DFT results

Calculations on O-site N (NO) in tetragonal La1 O1 Sb1 Zn1 in P4/nmm (in the growth that favours it most) with r²SCAN with HSE06 band edges yield a defect formation energy of the 0 charge state for E$_{F}$ at the valence band edge of 0.48 eV and a defect formation energy of the -1 charge state for E$_{F}$ at the valence band edge of 0.49 eV.
Calculations on Hf-site Si (SiHf) in monoclinic hafnia in P2$_{1}$/c (in the growth that favours it most) with r²SCAN with HSE06 band edges (remark: further charges may be stable) yield a defect formation energy of the -2 charge state for E$_{F}$ at the valence band edge of 12.34 eV.
With r²SCAN with HSE06 band edges, we obtain for Al-site Si (SiAl) in monoclinic Al6 F21 Na1 Rb2 in C2 (site 4c at 0.19 0.22 0.31, in the growth that favours it most) (remark: By its imaginary polar vibration the perfect crystal would distort at 0 K, and these numbers are for the undistorted form) a defect formation energy of the +1 charge state for E$_{F}$ at the valence band edge of -4.94 eV, a defect formation energy of the 0 charge state for E$_{F}$ at the valence band edge of 3.81 eV and a defect formation energy of the -1 charge state for E$_{F}$ at the valence band edge of 11.07 eV.
Calculations on Ba-site La (LaBa) in tetragonal barium molybdate (in the growth that favours it most) with r²SCAN with HSE06 band edges (remark: further charges may be stable) yield a defect formation energy of the +1 charge state for E$_{F}$ at the valence band edge of -3.88 eV and a defect formation energy of the 0 charge state for E$_{F}$ at the valence band edge of 0.33 eV.
With r²SCAN with HSE06 band edges, we obtain for F on O's site in Ba3P6O6N8 in P-3 (in equilibrium with the phases into which the crystal would decompose) (remark: further charges may be stable) a defect formation energy of the +1 charge state for E$_{F}$ at the valence band edge of -0.73 eV.
With r²SCAN with HSE06 band edges, we obtain for O-site C (CO) in baddeleyite-type niobium oxynitride in P2$_{1}$/c (in equilibrium with the phases into which the crystal would decompose) a defect formation energy of the +4 charge state for E$_{F}$ at the valence band edge of -2.92 eV, a defect formation energy of the +3 charge state for E$_{F}$ at the valence band edge of -0.91 eV, a defect formation energy of the +1 charge state for E$_{F}$ at the valence band edge of 2.20 eV, a defect formation energy of the 0 charge state for E$_{F}$ at the valence band edge of 4.90 eV, a defect formation energy of the -1 charge state for E$_{F}$ at the valence band edge of 6.46 eV and a defect formation energy of the -2 charge state for E$_{F}$ at the valence band edge of 8.18 eV.
Calculations on Ba-site Gd (GdBa) in K2NiF4-type barium orthostannate (in the growth that favours it most) with r²SCAN with HSE06 band edges yield a defect formation energy of the +1 charge state for E$_{F}$ at the valence band edge of -1.59 eV, a defect formation energy of the 0 charge state for E$_{F}$ at the valence band edge of 2.57 eV and a defect formation energy of the -1 charge state for E$_{F}$ at the valence band edge of 6.44 eV.
With r²SCAN with HSE06 band edges, we obtain for Li on Zn's site in ZnInGaO4 in R3m (in the growth that favours it most) a defect formation energy of the +2 charge state for E$_{F}$ at the valence band edge of 0.88 eV.
With r²SCAN with HSE06 band edges, we obtain for Zr-site Gd (GdZr) in ferroelectric orthorhombic zirconium dioxide (in the growth that favours it most) a defect formation energy of the +1 charge state for E$_{F}$ at the valence band edge of 1.33 eV, a defect formation energy of the 0 charge state for E$_{F}$ at the valence band edge of 1.97 eV and a defect formation energy of the -1 charge state for E$_{F}$ at the valence band edge of 2.70 eV.
With r²SCAN with HSE06 band edges, we obtain for Ba-site La (LaBa) in monoclinic Ba3 Bi2 O16 P4 in C2/c (site 4e at 0 0.05 0.25, in the growth that favours it most) a defect formation energy of the +1 charge state for E$_{F}$ at the valence band edge of -2.78 eV, a defect formation energy of the 0 charge state for E$_{F}$ at the valence band edge of 1.09 eV and a defect formation energy of the -1 charge state for E$_{F}$ at the valence band edge of 5.56 eV.
With r²SCAN+rVV10 with HSE06 band edges, we obtain for Sn-site Gd (GdSn) in monoclinic S4 Sn3 Sr1 in Pm (site 1a at 0.21 0 0.51, in the growth that favours it most) (remark: further charges may be stable) a defect formation energy of the +1 charge state for E$_{F}$ at the valence band edge of 0.25 eV and a defect formation energy of the 0 charge state for E$_{F}$ at the valence band edge of 1.32 eV.
Calculations on Ba-site La (LaBa) in monoclinic Al1 Ba1 Nb1 O5 in C2/c (in the growth that favours it most) with r²SCAN with HSE06 band edges (remark: further charges may be stable) yield a defect formation energy of the +1 charge state for E$_{F}$ at the valence band edge of -3.77 eV and a defect formation energy of the 0 charge state for E$_{F}$ at the valence band edge of 0.20 eV.